Relaxed structures from a DFT study of these cases:
- solid Gd(C9H19N2)(C5Me5)2 (C9H19N2 has SMILES CCC(=NC(C)C)[N-]C(C)C); molecular crystal, hypothetical packing copied from the Y analogue
- gaseous Gd(C9H19N2)(C5Me5)2 (C9H19N2 has SMILES CCC(=NC(C)C)[N-]C(C)C); hypothetical packing copied from the Y analogue

They can include metastable forms, forms that only their symmetry keeps from distorting, and reference structures, such as a clean host or a free molecule. Many lattices were held, and may come from another functional.

The crystal (GdC29H49N2), relaxed in rev-vdW-DF2 with the lattice free:
{"group": "P2_1/c", "cell": {"a": 10.109, "b": 25.902, "c": 13.245, "beta": 126.79}, "sites": [["C", "4e", 0.0239, 0.2147, 0.1953], ["C", "4e", 0.033, 0.7056, 0.0436], ["C", "4e", 0.0716, 0.6642, 0.48], ["C", "4e", 0.0724, 0.1793, 0.1405], ["C", "4e", 0.0748, 0.6316, 0.5754], ["C", "4e", 0.0823, 0.1315, 0.6072], ["C", "4e", 0.0947, 0.1622, 0.5137], ["C", "4e", 0.145, 0.2457, 0.3115], ["C", "4e", 0.151, 0.7216, 0.3915], ["C", "4e", 0.152, 0.5151, 0.153], ["C", "4e", 0.1837, 0.0994, 0.4261], ["C", "4e", 0.2093, 0.6911, 0.5006], ["C", "4e", 0.2156, 0.0286, 0.2001], ["C", "4e", 0.2262, 0.0139, 0.9221], ["C", "4e", 0.2443, 0.5167, 0.8793], ["C", "4e", 0.2484, 0.1692, 0.1926], ["C", "4e", 0.2517, 0.7388, 0.8821], ["C", "4e", 0.2542, 0.0357, 0.3298], ["C", "4e", 0.2543, 0.5447, 0.2739], ["C", "4e", 0.2817, 0.533, 0.3902], ["C", "4e", 0.3494, 0.5895, 0.293], ["C", "4e", 0.3568, 0.0967, 0.5499], ["C", "4e", 0.3749, 0.697, 0.626], ["C", "4e", 0.3761, 0.6094, 0.2002], ["C", "4e", 0.3921, 0.5707, 0.4807], ["C", "4e", 0.4344, 0.6058, 0.4206], ["C", "4e", 0.435, 0.1469, 0.0155], ["C", "4e", 0.4705, 0.567, 0.6188], ["C", "4e", 0.4762, 0.1346, 0.5533], ["Gd", "4e", 0.1091, 0.6218, 0.3108], ["H", "4e", 0.0165, 0.7307, 0.97], ["H", "4e", 0.0233, 0.7295, 0.1073], ["H", "4e", 0.0233, 0.1021, 0.9691], ["H", "4e", 0.0444, 0.6169, 0.9399], ["H", "4e", 0.0576, 0.6552, 0.6365], ["H", "4e", 0.0663, 0.5406, 0.0726], ["H", "4e", 0.0771, 0.0147, 0.6561], ["H", "4e", 0.0848, 0.2225, 0.825], ["H", "4e", 0.0891, 0.0137, 0.1322], ["H", "4e", 0.1124, 0.1564, 0.6859], ["H", "4e", 0.1205, 0.5337, 0.8128], ["H", "4e", 0.1451, 0.0388, 0.8394], ["H", "4e", 0.1586, 0.6892, 0.098], ["H", "4e", 0.1597, 0.0044, 0.962], ["H", "4e", 0.1658, 0.098, 0.6467], ["H", "4e", 0.1934, 0.6112, 0.6387], ["H", "4e", 0.2026, 0.7305, 0.7838], ["H", "4e", 0.2142, 0.2225, 0.3988], ["H", "4e", 0.2193, 0.1804, 0.5681], ["H", "4e", 0.2264, 0.0652, 0.1637], ["H", "4e", 0.2298, 0.0045, 0.6314], ["H", "4e", 0.2379, 0.2367, 0.8033], ["H", "4e", 0.2543, 0.7017, 0.925], ["H", "4e", 0.2582, 0.142, 0.1338], ["H", "4e", 0.2656, 0.6044, 0.1023], ["H", "4e", 0.2677, 0.5132, 0.9716], ["H", "4e", 0.3018, 0.0007, 0.205], ["H", "4e", 0.309, 0.2055, 0.1954], ["H", "4e", 0.3152, 0.1322, 0.9892], ["H", "4e", 0.3223, 0.1539, 0.2894], ["H", "4e", 0.3347, 0.0372, 0.9941], ["H", "4e", 0.3353, 0.5439, 0.889], ["H", "4e", 0.3514, 0.1053, 0.6284], ["H", "4e", 0.3668, 0.7256, 0.6844], ["H", "4e", 0.3812, 0.749, 0.4318], ["H", "4e", 0.3819, 0.5713, 0.6413], ["H", "4e", 0.3838, 0.0495, 0.394], ["H", "4e", 0.4006, 0.6327, 0.8552], ["H", "4e", 0.4053, 0.0571, 0.5658], ["H", "4e", 0.4102, 0.6506, 0.2143], ["H", "4e", 0.4131, 0.1603, 0.928], ["H", "4e", 0.4209, 0.661, 0.6807], ["H", "4e", 0.4318, 0.1747, 0.5399], ["H", "4e", 0.4332, 0.0965, 0.8276], ["H", "4e", 0.4664, 0.1809, 0.0762], ["H", "4e", 0.4694, 0.7114, 0.6166], ["H", "4e", 0.4702, 0.0288, 0.8448], ["H", "4e", 0.4776, 0.5882, 0.2091], ["H", "4e", 0.4911, 0.1262, 0.4791], ["N", "4e", 0.0668, 0.1303, 0.4115], ["N", "4e", 0.1413, 0.0734, 0.3227]]}

A free molecule (29 C, 1 Gd, 49 H and 2 N atoms), relaxed in rev-vdW-DF2:
81
pbc="F F F"
H 4.449 3.054 1.17
H 3.686 1.574 1.798
H 4.055 1.712 0.069
H 0.051 3.336 4.082
H -1.203 2.829 2.921
H 0.166 3.811 2.367
H 0.718 -0.33 3.561
H -0.92 0.365 3.444
H 0.183 0.896 4.738
H 2.234 0.122 -2.928
H 2.143 1.493 -4.062
H 0.647 0.766 -3.425
H 0.945 4.045 -1.58
H 0.004 3.139 -2.78
H 1.59 3.819 -3.229
H 0.351 -4.13 2.745
H -1.187 -3.365 2.319
H 0.025 -2.46 3.243
H -0.438 -5.172 -0.365
H -1.309 -4.116 -1.486
H -1.762 -4.163 0.232
H 3.616 -1.894 1.95
H 2.256 -1.803 3.081
H 2.729 -0.372 2.137
H 1.627 -3.746 -2.813
H 1.455 -2.019 -3.18
H 0.015 -3.036 -2.983
H 4.151 -1.74 -0.419
H 3.385 -0.183 -0.781
H 3.402 -1.476 -2.002
H -3.102 1.008 -3.627
H -1.543 0.179 -3.717
H -1.62 1.865 -3.165
H -1.432 2.994 0.273
H -3.157 3.21 -0.094
H -1.969 3.15 -1.41
H -3.806 -1.747 -2.989
H -3.151 -2.964 -1.879
H -2.087 -2.157 -3.05
H -4.347 0.978 1.941
H -2.79 1.788 2.192
H -3.011 0.097 2.695
H -4.675 -1.849 1.018
H -3.132 -2.225 1.795
H -3.572 -3.014 0.266
H 2.037 3.486 1.589
H 2.395 3.616 -0.126
H 1.716 1.873 3.033
H 2.76 2.237 -1.765
N 0.534 1.273 1.373
N 1.034 1.41 -0.844
C 3.706 2.272 0.949
C -0.124 2.997 3.047
C 0.132 0.589 3.682
C 1.683 1.039 -3.17
C 1.024 3.335 -2.416
C -0.107 -3.177 2.419
C -0.912 -4.177 -0.464
C 2.607 -1.466 2.095
C 1.026 -2.844 -2.591
C 3.289 -1.271 -0.928
C -2.129 0.893 -3.114
C -2.23 2.716 -0.435
C -2.933 -2.001 -2.359
C -3.25 0.832 1.91
C -3.61 -2.063 0.814
C 2.325 2.902 0.706
C 0.652 1.698 2.767
C 1.697 2.018 -1.996
C 1.256 1.858 0.402
C 0.499 -2.692 1.133
C 0.091 -3.1 -0.173
C 1.69 -1.916 0.997
C 1.008 -2.548 -1.118
C 2.003 -1.827 -0.391
C -2.325 0.424 -1.703
C -2.415 1.23 -0.529
C -2.678 -0.915 -1.355
C -2.818 0.382 0.546
C -2.984 -0.94 0.039
Gd -0.316 -0.412 -0.096
